DFT results

[PBEsol] W2C in Pbcn: mean density of states in a window of roughly ±0.4 eV centred on E_F = 0.474 states/eV per atom